SevenNet-0+D3(BJ) (machine-learned potential) predicts that monoclinic Sb2STe2 (#10) (remark: without LO-TO splitting) has an ω_max(Γ) of 222 1/cm.